Computed values

With r²SCAN, we obtain for TiSnO$_{4}$ [No. 119] a cell parameter a of 3.861 angstrom, a lattice parameter c of 10.21 angstrom, a D$_{calc}$ of 5.032 g cm⁻³, an avg. NN distance r$_{NN}$ of 1.989 angstrom, a shortest Sn–neighbor distance in the first coordination shell of 2.009 angstrom and a longest Sn–neighbour distance in the first coordination sphere of 2.120 angstrom.

Calculations on yttrium oxybromide [No. 166] (at the lattice parameters of YOCl) with r2SCAN+D3(BJ) yield a theoretical E$_{gap}$ of 4.14 eV.

With HSE, we obtain for Ag2ZnTiTe4 [I-4] a theoretical direct band gap of 1.697 eV.

Calculations on TaVSi$_{2}$P$_{2}$ [No. 99] (at the lattice parameters of TaVSi$_{2}$As$_{2}$) with vdW-DF3-opt1 yield a theoretical E$_{gap}$ of 0.00 eV.